First-principles data

formula & case & functional & remark & s-orbital spin population in the atom's PAW sphere [electrons] & p contribution to the atom's net spin in its projector augmented-wave (PAW) sphere [electrons] & d-orbital spin population in the atom's PAW sphere [electrons] \\
\hline
underdense amorphous InGaZnO₄ of density 5.24 g/cm³ & In atom (neighbours O at 2.06, 2.11, 2.12, 2.13 and 2.13 Å; nearest metal In at 3.19 Å; 3.07 Å from the defect) at interstitial H (charge 0; as H on metal; nearest metals Zn at 1.7 Å, In at 2.2 Å, Zn at 2.5 Å, Ga at 2.8 Å and In at 3.1 Å) & LAK on r2SCAN geometries & a learned potential made the glass; the structure isn't a minimum in HSE06; this form is never the stable one in HSE06 & -0.002 & -0.002 & 0.001 \\
amorphous multicomponent oxide with In, Ga and Zn cations in a mole ratio of 1:1:2 & In atom (neighbours O at 2.12, 2.16, 2.17, 2.21, 2.24 and 2.26 Å; nearest metal Zn at 2.94 Å; 4.4 Å from the defect) at an O vacancy (charge +1; the missing O was bonded to 2 In, 1 Ga and 1 Zn; nearest metals Ga at 1.9 Å, In at 2.1 Å, Zn at 2.5 Å, In at 2.7 Å and Ga at 3.0 Å) & r2SCAN & a learned potential made the glass; this form is never the stable one in HSE06 & 0.002 & 0.000 & 0.000 \\